| compound | case | method | remark | gallium-71 quadrupolar coupling C_Q [MHz] |
|---|---|---|---|---|
| low-density amorphous InGaZnO4 (5.53 g/cm³) | Ga atom (bonded to 4 O; 2.71 Å from the defect) at an O vacancy holding two H (charge 0; as two H on metals; the missing O was bonded to 1 In, 1 Ga and 1 Zn; nearest metals Zn at 2.6 Å, In at 2.6 Å, Ga at 2.7 Å, Zn at 2.9 Å and Zn at 3.2 Å) | LAK on r²SCAN geometries | such values missed their lab check; a learned potential made the glass | 23.6 |